crystal, space group, system, method, calculated energy gap [eV]
VW2GeSi5, Fmm2, "(100) surface, 6.8 Å film", HISS, 0.00